Calculated properties

At the r2SCAN+rVV10 level, AuBa2N (space group Pbcm) shows a net magnetic moment μ of 0.0 μ_B/atom.
According to r2SCAN+rVV10, Lu$_2$CSe (space group R$\bar{3}$m, rhombohedral) has a net magnetic moment μ of 0.0 μ_B/atom.
At the GGA-PBE level, CrAsTe (space group P213) shows a net magnetic moment μ of 1.0 μ_B/atom.
According to r2SCAN meta-GGA, ThTi$_2$N$_4$ (space group C2/c, monoclinic) has a net magnetic moment μ of 0.0 μ_B/atom.
According to r2SCAN meta-GGA, Ta$_3$VC$_4$ (space group R$\bar{3}$m, rhombohedral) has a net magnetic moment μ of 0.0 μ_B/atom.
At the r2SCAN meta-GGA level, LiScTe2 (space group P-3m1) shows a net magnetic moment μ of 0.0 μ_B/atom.
At the r2SCAN meta-GGA level, Na$_5$AgAs$_2$ (space group R$\bar{3}$m, rhombohedral) shows a net magnetic moment μ of 0.0 μ_B/atom.
According to r2SCAN meta-GGA, Mg$_3$Au (space group Pm$\bar{3}$n, cubic) has a net magnetic moment μ of 0.0 μ_B/atom.
According to GGA-PBE, NpNi$_2$Si$_2$ (space group I4/mmm, tetragonal) has a net magnetic moment μ of 0.0 μ_B/atom.
According to r2SCAN meta-GGA, LaVO$_4$ (space group P3$_1$21, trigonal) has a net magnetic moment μ of 0.0 μ_B/atom.
At the r2SCAN meta-GGA level, Mg3Mn2Zn3 (space group Pn-3m) shows a net magnetic moment μ of 1.0 μ_B/atom.
At the r2SCAN meta-GGA level, ordered Na$_{0.75}$Li$_{0.25}$ (space group R$\bar{3}$m, rhombohedral) shows a net magnetic moment μ of 0.0 μ_B/atom.
According to r2SCAN+rVV10, Cs$_3$TaS$_4$ (space group Pnma, orthorhombic) has a net magnetic moment μ of 0.0 μ_B/atom.
At the r2SCAN meta-GGA level, ScRh$_6$P$_4$ (space group P$\bar{6}$m2, hexagonal) shows a net magnetic moment μ of 0.0 μ_B/atom.
According to GGA-PBE, Ti$_3$Be$_3$Al (space group Cmcm, orthorhombic) has a net magnetic moment μ of 0.0 μ_B/atom.
According to r2SCAN meta-GGA, InCr$_3$V$_2$S$_8$ (space group Cm, monoclinic) (remark: the magnetic order is undecided) has a net magnetic moment μ of 0.5 μ_B/atom.
According to HSE06 hybrid DFT, KPdRhF$_6$ (space group P4mm, tetragonal) has a net magnetic moment μ of 0.0 μ_B/atom.
According to r2SCAN meta-GGA, Ca$_9$Cu$_7$Ag$_2$ (space group Pmmm, orthorhombic) has a net magnetic moment μ of 0.0 μ_B/atom.
According to r2SCAN+U, Cs$_3$VCl$_2$F$_4$ (space group P4/mmm, tetragonal) has a net magnetic moment μ of 0.0 μ_B/atom.
According to r2SCAN+rVV10, AgAuBr$_4$ (space group I4/mcm, tetragonal) has a net magnetic moment μ of 0.0 μ_B/atom.
According to r2SCAN+rVV10, delafossite AgRhO2 (space group R-3m) has a net magnetic moment μ of 0.0 μ_B/atom.
According to r2SCAN meta-GGA, NaSr$_3$RuO$_6$ (space group R$\bar{3}$c, rhombohedral) has a net magnetic moment μ of 0.0 μ_B/atom.
According to r2SCAN+D4, (C$_4$H$_4$N$_2$)(I$_2$) (space group C2/m, monoclinic) has a net magnetic moment μ of 0.0 μ_B/atom.
According to r2SCAN meta-GGA, NaScCl$_3$ (space group Fddd, orthorhombic) has a net magnetic moment μ of 0.0 μ_B/atom.